First-principles data

formula  theory  remark  result
elementary step cyclo[C(CH2CH3)CH2CH2CH2CH2]* → cyclo[C(CH2CH3)CH2CH2CH2CH]* + H* on the Ru(10-11) surface  r2SCAN+rVV10//rev-vdW-DF2  the same calculation in rev-vdW-DF2 missed its lab check; the top lies below the separated reactants or products  E_TS − E_IS, with the adsorbed reactant as initial state -0.01 eV
CH3OH* → CH3O* + H* on Mo(111)  rev-vdW-DF2  this method missed its lab check  E_TS − E_IS, with the adsorbed reactant as initial state 0.43 eV; E_TS − E(gas-phase reactant) -0.48 eV